4H-SiC, C-on-Si antisite defect adjacent to a Sc atom occupying a Si lattice site, 4H polytype, charge 0, spin 1/2, on the hexagonal site of Si and the quasi-cubic site of Si, about Cs symmetry, nucleus: Si with 4 C at 1.87 to 1.89 Å, 1.87 Å from the atom with the most spin
functional: HSE06
remark: the isotropic part lacks core polarization
principal ²⁹Si hyperfine value (smallest in size): 29.0 MHz
principal ²⁹Si hyperfine value (middle in size): 29.3 MHz
principal ²⁹Si hyperfine value (largest in size): 31.1 MHz

β-Si3N4, Hg atom occupying a Si lattice site, charge +1, spin 3/2, about C1 symmetry, nucleus: Si with 4 N at 1.71 to 1.74 Å, 1.74 Å from the atom with the most spin, the lower in isotropic coupling's size of 2 such
functional: HSE06
remark: the ground state is unsure; the isotropic part lacks core polarization
principal ²⁹Si hyperfine value (smallest in size): 9.37 MHz
principal ²⁹Si hyperfine value (middle in size): 9.63 MHz
principal ²⁹Si hyperfine value (largest in size): 9.75 MHz

hafnon (HfSiO4), Fe atom occupying a Hf lattice site, charge +1, spin 7/2, about C1 symmetry, nucleus: Si with 4 O at 1.60 to 1.66 Å, 3.32 Å from the atom with the most spin
functional: HSE06
remark: the isotropic part lacks core polarization
principal ²⁹Si hyperfine value (smallest in size): 4.96 MHz
principal ²⁹Si hyperfine value (middle in size): 5.72 MHz
principal ²⁹Si hyperfine value (largest in size): 6.11 MHz

zinc-blende SiGe [#216], Cr interstitial, an ordered alloy, charge +1, spin 5/2, about Td symmetry, nucleus: Si with 4 Ge at 2.40 Å, 6.07 Å from the atom with the most spin, mean of 12 alike
functional: HSE06
remark: the isotropic part lacks core polarization
principal ²⁹Si hyperfine value (smallest in size): -0.82 MHz
principal ²⁹Si hyperfine value (middle in size): -0.86 MHz
principal ²⁹Si hyperfine value (largest in size): -1.21 MHz

Si, substitutional In impurity adjacent to a substitutional Pt impurity, charge 0, spin 1/2, about Cs symmetry, nucleus: Si with 1 Pt at 2.32 Å and 3 Si at 2.34 to 2.39 Å, 4.02 Å from the atom with the most spin, mean of 2 alike
functional: HSE06
remark: the isotropic part lacks core polarization
principal ²⁹Si hyperfine value (smallest in size): -10.1 MHz
principal ²⁹Si hyperfine value (middle in size): -11.9 MHz
principal ²⁹Si hyperfine value (largest in size): -31.2 MHz

zircon (ZrSiO4), vacant O site adjacent to a vacant Si site, charge -1, spin 1/2, about C1 symmetry, nucleus: Si with 4 O at 1.62 to 1.63 Å, 5.49 Å from the atom with the most spin
functional: HSE06
remark: this charge is never the stable one; the isotropic part lacks core polarization
principal ²⁹Si hyperfine value (smallest in size): -0.35 MHz
principal ²⁹Si hyperfine value (middle in size): -0.39 MHz
principal ²⁹Si hyperfine value (largest in size): -0.91 MHz

theta-Al2O3 [C2/m], Hf on Al's site next to Si on Al's site, charge -1, spin 1/2, on the Al site with 4 O at a mean 1.77 Å and the Al site with 6 O at a mean 1.93 Å, about Cs symmetry, nucleus: Si with 4 O at 1.68 to 2.11 Å, part of the defect, 2.63 Å from the atom with the most spin
functional: HSE06
remark: the isotropic part lacks core polarization
principal ²⁹Si hyperfine value (smallest in size): -14.9 MHz
principal ²⁹Si hyperfine value (middle in size): -15.0 MHz
principal ²⁹Si hyperfine value (largest in size): -18.1 MHz